crystal, space group, case, method, remark, net magnetization [Bohr magnetons per atom], observed
Zr4WCr, P4/mmm, -, BLYP, -, 0.25, -
GdCo2IrPt2, Imma, -, r2SCAN, -, 1.98, -
FeScF6, R-3, -, PBEsol, -, 0.62, -
VPt, Pm-3m, on the lattice of VRu, OFR2, -, 0.97, -
DyRuAsO, P4/nmm, -, r2SCAN, -, 1.23, -
MnAlIn, Imma, -, HSE06, not the ground state, 1.15, -
VN2F4, P-1, -, HSE06+D3(BJ), -, 0.14, -
VF2Cl2, P2/c, -, HSE06+D3(BJ), -, 0.20, -
MoInO4, Cmmm, -, r2SCAN, -, 0.17, -
L21 TiCo2Al, -, +1% uniaxial strain along [110], vdW-DF-cx, -, 0.24, "unstrained TiCo2Al (L2_1, Fm-3m): saturation moment per atom = 0.177 μB"
MnS, I-4m2, -, v2-sregTM, -, 0.00, -
ZrMoSi6, P4/mmm, on the lattice of ZrMoAl6, HSE06, -, 0.08, -
CdCoNiPb, F-43m, on the lattice of CdRhNiPb, HSE06, -, 0.46, -
Sc3FeO, Pm-3m, -, PBEsol, -, 0.22, -
Ti3AuN, Pm-3m, +3% biaxial strain in the (001) plane, MS1, -, 0.21, -
Hf2Zr2VMoNi2, I4mm, -, BEEF-vdW, -, 0.21, -